Simulation summary

At the r²SCAN+U level, LaBiNiGeO6 [No. 146] shows a ρ of 8.08 g cm⁻³ and an energy above the lowest-energy combination of other phases of 46 meV/atom.

At the r2SCAN meta-GGA level, the (100) face of cubic double perovskite Ba2YBiO6 shows a γ_surf of 1.05 J/m^2.

At the r²SCAN+rVV10 level, the (131) face of Cs6TaO4 [No. 20] (remark: perhaps lowered by a distortion) shows a γ_surf of 0.11 J/m^2.

According to r2SCAN meta-GGA, NaCo4Be2As2 [No. 123] has a ρ of 6.15 g cm⁻³, an energy above the lowest-energy combination of other phases of 110 meV/atom, an atomization energy per atom of 3.86 eV/atom and a density of states at the Fermi level of 0.66 per eV per atom.